DFT results

1. cubic Y2PdGa(110) in Fm-3m, 9.9-Å-thick slab: DFT (LDA) density of states within about 0.2 eV of the Fermi energy 0.576 states/eV per atom
2. cubic PdNiSb(110) in F-43m, 4.1-Å-thick slab: hybrid DFT (HSE06) (remark: doubtful) E_vac − EF 4.72 eV
3. tetragonal HfAg4Zn5 in P4/mmm: PET-MAD-S 1.6 (machine-learned potential) mean atomic volume 16.0 Å³ per atom
4. monoclinic TaMo2S6 in Cm: rVV10 density of states within about 0.2 eV of the Fermi energy 0.319 states/eV per atom, G_Hill 34.72 GPa, polycrystalline Young's modulus (Hill) 86.58 GPa, νH 0.247
5. orthorhombic strontium metasilicate (SrSiO3) in Pna21, (010) slab, 22.5-Å-thick slab: DFT (LDA) (remark: doubtful: it includes the strain energy of another functional's geometry) E_surf 0.75 J/m2
6. tetragonal Co3Pt4Cu(110) in P4/mmm, 7.6-Å-thick slab: DFT (r2SCAN) density of states within about 0.2 eV of the Fermi energy 0.816 states/eV per atom, spin polarization P close to the Fermi level -47.92 %, max. atomic spin moment ms 2.267 μB
7. MgNi4Zn in F-43m, Ga substituting for Zn, 1 in 4: PET-OMat-S (machine-learned potential) substitution energy -0.23 eV
8. tetragonal BaPtSn3 in I4mm, Sb_Sn defect (8-fold site), 1 out of 15: DFT (PBEsol) substitution energy 0.09 eV
9. WTaAs3 in C2/m, (100) surface, 5.5 Å film: DFT (r2SCAN) computed E_gap 0.00 eV
10. rhombohedral CrAuF6 in R-3, neutral V_Cr defect, 32-atom supercell: r2SCAN+rVV10 total magnetization of the cell 4 μB, max. atomic spin moment ms 2.049 μB
11. monoclinic TiVB2 in Pm: DFT (PBEsol) (remark: doubtful: it relaxed to a cell whose proportions differ from the given one's by over 8%) density of states within about 0.4 eV of the Fermi energy 0.442 states/eV per atom, mixing enthalpy with respect to Cmcm VB and Cmcm TiB 5.932 meV/atom
12. tetragonal Y2ScAg(110) in P4/mmm, 9.9-Å-thick slab: hybrid DFT (HSE06) density of states within about 0.2 eV of the Fermi energy 0.889 states/eV per atom
13. monoclinic Sb6S3Se2Te4 in Cm, nanosheet, 1-layer-thick film: PET-OMAD-S+D3(BJ) (machine-learned potential) enthalpy of formation -0.10 eV/atom
14. tetragonal KTaN2 in I-42d, neutral V_K defect, 32-atom supercell: DFT (r2SCAN) (remark: doubtful: the moment doesn't fit the electron count, so bands are partly filled on this k-mesh) total magnetization of the cell 0.852 μB, max. atomic spin moment ms 0.060 μB
15. tetragonal Cs2HfBrI5 in I4mm, Te_Br defect, 1 out of 4: DFT (PBEsol) substitution energy 2.78 eV
16. orthorhombic NbPt2(100) in Immm, 4.2-Å-thick slab: DFT (PBEsol) density of states within about 0.2 eV of the Fermi energy 1.182 states/eV per atom
17. tetragonal Li2PbGeSe4 in I-42m: optPBE-vdW me* 0.36 m₀
18. Sr2MnGe2OS6 in P-421m, P substituting for O, 1 in 4: DFT (r2SCAN) (remark: not the ground state; doubtful) substitution energy 5.04 eV
19. trigonal Li2CuAs in P-3m1, Zn_Li defect, 1 out of 36: hybrid DFT (HSE06) density of states within about 0.4 eV of the Fermi energy 0.048 states/eV per atom
20. orthorhombic Ti2Si3C5 in Imm2, N_C defect (next to 4 Si), 1 out of 25: r2SCAN+rVV10+SOC (remark: doubtful: it includes the strain energy of another functional's geometry) substitution energy -1.63 eV
21. tetragonal Nb5Se4 in I4/m: r2SCAN+rVV10 density of states within about 0.4 eV of the Fermi energy 0.524 states/eV per atom
22. Heusler TiCo2Al in Fm-3m, Nb substituting for Al, 1 in 8: DFT (PBEsol) cell parameter a 5.802 angstrom, mean distance between the dopant and its 8 nearest neighbours 2.492 angstrom, ΔV_atom/V_atom 2.111 %
23. trigonal germanium telluride (GeTe) in P3m1, nanosheet, 1-layer-thick film: DFT (LDA) computed minimum direct band gap 1.961 eV
24. hexagonal KBaSb(11-20) in P63/mmc, 6.0-Å-thick slab: hybrid DFT (HSE06) E_surf 0.39 J/m2